DFT results

Task: estimate the r2SCAN+rVV10 result for the reaction In-O + H2S → In-SH + H-O of one molecule with one In-O bond in In₂O₃ (amorphous) (at one 2.12 Å bond picked for a low transition state, with the attacked In bonded to 6 O, and the leaving O to 3 In at angles of 93° and 102° to the bond, in the product) (remark: a learned potential made the glass; other bonds change too; the molecule falls apart with no barrier).
Answer: Bader charge of the attacked In 1.85 e, Bader charge of the leaving O -1.26 e, Bader charge of the molecule's S -0.63 e and Bader charge of the transferred H 0.59 e